DFT results

Calculations on MgNH$_{2}$Br (space group C222$_{1}$, No. 20) with r2SCAN+rVV10 yield an exfoliation energy of 10.1 meV/Å².

With rev-vdW-DF2, we obtain for GaAsTe (space group P21) an exfoliation energy of 20.6 meV/Å².